First-principles data

Cr₆V₂W in R3̄, rhombohedral by r²SCAN => plasma frequency 3.78 eV, rms Fermi velocity 3.06 ×10⁵ m/s, resistivity times mean free path 12.4 ×10⁻¹⁶ Ω m², lowest plasma frequency 3.45 eV, highest plasma frequency 3.93 eV, resistivity times mean free path along best axis 11.7 ×10⁻¹⁶ Ω m²
InNb₁₄Ti in P4/mmm, tetragonal by r²SCAN => plasma frequency 4.92 eV, rms Fermi velocity 3.92 ×10⁵ m/s, resistivity times mean free path 8.43 ×10⁻¹⁶ Ω m², lowest plasma frequency 4.89 eV, highest plasma frequency 4.99 eV, resistivity times mean free path along best axis 8.23 ×10⁻¹⁶ Ω m²
Fe₅Mn₂V in I4/mmm, tetragonal by r²SCAN => plasma frequency 3.66 eV, rms Fermi velocity 2.98 ×10⁵ m/s, resistivity times mean free path 13.3 ×10⁻¹⁶ Ω m², lowest plasma frequency 3.10 eV, highest plasma frequency 3.90 eV, resistivity times mean free path along best axis 11.3 ×10⁻¹⁶ Ω m²
BiGaPd₅ in P4/mmm, tetragonal by r²SCAN => plasma frequency 3.62 eV, rms Fermi velocity 6.75 ×10⁵ m/s, resistivity times mean free path 27.8 ×10⁻¹⁶ Ω m², lowest plasma frequency 3.28 eV, highest plasma frequency 4.23 eV, resistivity times mean free path along best axis 21.5 ×10⁻¹⁶ Ω m²
C14 HfAl2 in P63/mmc by r²SCAN => plasma frequency 2.14 eV, rms Fermi velocity 3.12 ×10⁵ m/s, resistivity times mean free path 40.7 ×10⁻¹⁶ Ω m², lowest plasma frequency 2.06 eV, highest plasma frequency 2.29 eV, resistivity times mean free path along best axis 40.6 ×10⁻¹⁶ Ω m²
Al₉LaNi₂ in P6/mmm, hexagonal by r²SCAN => plasma frequency 4.45 eV, rms Fermi velocity 5.60 ×10⁵ m/s, resistivity times mean free path 14.7 ×10⁻¹⁶ Ω m², lowest plasma frequency 4.35 eV, highest plasma frequency 4.51 eV, resistivity times mean free path along best axis 14.7 ×10⁻¹⁶ Ω m²
Zr5PdIn4 in P4/mmm by r²SCAN => plasma frequency 4.12 eV, rms Fermi velocity 4.77 ×10⁵ m/s, resistivity times mean free path 14.5 ×10⁻¹⁶ Ω m², lowest plasma frequency 3.06 eV, highest plasma frequency 4.56 eV, resistivity times mean free path along best axis 11.9 ×10⁻¹⁶ Ω m²
Ag4Ga3Al in C2/m by r²SCAN => plasma frequency 7.73 eV, rms Fermi velocity 11.2 ×10⁵ m/s, resistivity times mean free path 9.56 ×10⁻¹⁶ Ω m², lowest plasma frequency 6.79 eV, highest plasma frequency 8.17 eV, resistivity times mean free path along best axis 8.45 ×10⁻¹⁶ Ω m²